* Ni2TeSe3S3 (P31m), 1 + 1 superlattice: DFT-PBEsol transverse sound velocity v$_{t}$ of the polycrystalline aggregate 2.015 km/s, elastic-constant Debye temperature T$_{D}$ 256.4 K